r2SCAN+SOC gives substitutional indium on the titanium site (In_Ti) in beta-AuTi3 (1 out of 24) an energy of substitution of 0.71 eV.
SevenNet-0+D3(BJ) (machine-learned potential) gives a neutral missing fluorine atom (V_F) (3-fold site) in Cs2SbOF5 (I4mm) (36-atom cell, chemical potentials of the pure elements) a ΔEf of 3.99 eV.